Simulation summary

At the r2SCAN level, Co3Al2Si3O12 [Ia-3d] shows an elastic stiffness coefficient c44 of 92.1 GPa and an elastic stiffness coefficient c66 of 92.1 GPa.